Calculated properties

Formula, Space group, System, Theory, Average outward relaxation of the first-neighbor shell around the defect [angstrom], Largest displacement magnitude among host-lattice atoms [angstrom]
RbKMgH₄, "I4mm, No. 107", "neutral vacancy on the Mg sublattice (V_Mg), periodic cell with 63 atoms", PBEsol, 0.263, 0.549